DFT results

monoclinic InTi3N (space group C2/m, no. 12) was studied in GGA-PBEsol (remark: without LO-TO splitting), where its maximum zone-center phonon frequency (no LO-TO splitting) equals 615 1/cm.
Tl3CdBi (space group P21/m) was studied in HSE06 hybrid DFT, where its volume equals 29.6 Å³/atom.